First-principles data

LiAc2AgO4 (P-1) | DFT (r2SCAN) | D_calc 8.48 g cm⁻³ | signed distance to the hull of all other phases (positive above) 51 meV per atom | cohesive energy of the solid 5.48 eV/atom
Ca9Sb2Te6 (P-31m), neutral Te vacancy (VTe) | r²SCAN+rVV10 | vacancy-induced Δμ_tot 0.00 μ_B
Mg20PdZr9O40 (C2/m) | DFT (r2SCAN) | cell volume per atom 12.8 A^3/atom
KLa2AgTe4 (P2/m) | r²SCAN+rVV10 | D_calc 5.41 g cm⁻³ | signed distance to the hull of all other phases (positive above) 33 meV per atom | cohesive energy of the solid 4.26 eV/atom
Mg2Ir5AlB2 (P4/mbm) | DFT (r2SCAN) | net spin moment 0.00 μB per atom
Ta4WMo2As2 (I4/mmm), (001) surface | r²SCAN+rVV10 | specific surface energy 0.63 J/m2
B2 RuGa (Pm-3m), (210) surface | DFT (r2SCAN) | specific surface energy 2.19 J/m2
RbGaTe2 (I-42d) | r²SCAN+rVV10 | calculated minimum direct band gap 1.70 eV
Hf4Tl2C3 (C2/m), (001) surface | DFT (r2SCAN) (remark: on (001), next to Tl) | H2 dissociation barrier starting from the gas-phase molecule at the r2SCAN level 1.16 eV | r2SCAN saddle-point energy for H2 dissociation 1.16 eV | r2SCAN dissociative adsorption energy of H2 (adjacent fragments) 0.49 eV
MnAg3In2 (Pm) | DFT (r2SCAN) | shear modulus G 32 GPa | modulus of elasticity 86 GPa
Be2CdGe5As2Te2 (P-4m2) | hybrid DFT (HSE06) | calculated band-gap energy 0.69 eV
AgHgTeI (P212121) | r²SCAN+rVV10 | bulk modulus B0 22 GPa
Bi2Sb3As3O12 (Pc) | DFT (r2SCAN) | cell volume per atom 16.8 A^3/atom
KScO2 (I-42d) | r²SCAN with spin-orbit coupling, ΔSCF scaled to measurement | E_abs(Bi³⁺, A band) 3.64 eV
Bi3VO7 (P-1) | py-sc-fermi, on r²SCAN's energies with HSE06's band edges | common logarithm of the number of conduction electrons per cubic centimetre at room temperature 2.5 | E_CBM − EF (T = 300 K) 1.08 eV
(0 1 -1)-oriented SrCu15ZnGa8Al7Te32 surface (P1) | DFT (r2SCAN) (remark: may be polar) | specific surface energy 0.38 J/m2
MgZn2Be3S6 (Pc) | DFT (r2SCAN) | cell volume per atom 17.3 A^3/atom
YMgO (Cmce) | DFT (r2SCAN) | bulk modulus B0 59 GPa
Y3Co7Au2 (Pmma) | DFT (r2SCAN) | D_calc 9.04 g cm⁻³ | signed distance to the hull of all other phases (positive above) 50 meV per atom | cohesive energy of the solid 4.68 eV/atom | DOS at EF 0.69 per eV per atom
CuAs2O4 (P42/mbc) | r²SCAN+U+rVV10 | average linear thermal expansion coefficient at room temperature from r2SCAN+U in the full quasi-harmonic approximation 14.2 ×10⁻⁶ K⁻¹ | proportion of the positive part of the thermal expansion coefficient α at room temperature cancelled by phonons with Grüneisen parameter γ < 0, from r2SCAN with a Hubbard U correction 4 % | CLTE along the lowest-expansion direction (300 K, r2SCAN+U) -0.8 ×10⁻⁶ K⁻¹ | r2SCAN+U maximum principal thermal expansivity at room temperature 19.0 ×10⁻⁶ K⁻¹
Sc3BO6 (Pnma) | DFT (r2SCAN) | cell volume per atom 10.8 A^3/atom
LiAl2SbTe2 (I-4m2) | r²SCAN+rVV10 | heat of formation -0.61 eV/atom
PdSnTe (P213) | DFT (r2SCAN) | cell volume per atom 23.6 A^3/atom
Mg11PtW12O48 (P2) | r²SCANh | calculated band gap including spin-orbit coupling 1.56 eV | D_calc 7.26 g cm⁻³ | signed distance to the hull of all other phases (positive above) 26 meV per atom
Ru3IrTe8 (Pnma) | DFT (r2SCAN) | shear modulus G 69 GPa | modulus of elasticity 170 GPa
K2InCr2HfS8 (C2/m) | DFT (r2SCAN) (remark: the magnetic order is undecided) | net spin moment 0.36 μB per atom
Zr2Si (dizirconium silicide) (I4/mcm), (0 0 1) surface | r²SCAN+rVV10 | specific surface energy 2.34 J/m2
HfMn2 (R-3m) | DFT (r2SCAN) | net spin moment 0.72 μB per atom
SrLaZnTaO6 (Pc) | hybrid DFT (HSE06) | cell volume per atom 12.8 A^3/atom
K3NaO (Pm-3m) | hybrid DFT (HSE06) | calculated minimum direct band gap 0.82 eV
Li2WO4·H2O (Pna21) | DFT (r2SCAN) | depth of the electron polaron state below the conduction band minimum 2.58 eV | electron self-trapping energy 1.11 eV | W-centered electron polaron level depth 2.58 eV
NaTaTe2 (P63/mmc) | r²SCAN+rVV10 | shear modulus G 35 GPa | modulus of elasticity 85 GPa